Calculated properties

Q: What does PET-OMAD-S (machine-learned potential) give for BeTe (F-43m) (+2.25% shear strain between [110] and [001])?
A: The mean lattice thermal conductivity at 300 K is 86.03 W/(m K) and the mean lattice thermal conductivity at 300 K with a single isotope of each element is 164.3 W/(m K).

Q: What does GGA-PBEsol give for CsScSeTe (R3m)?
A: The hole mass (harmonic mean over directions) is 0.366 m_e, the shear modulus (Hill average) is 20.39 GPa, the Young's modulus (Hill average) is 51.52 GPa, the elastic constant C11 is 59.62 GPa and the elastic constant C12 is 22.62 GPa.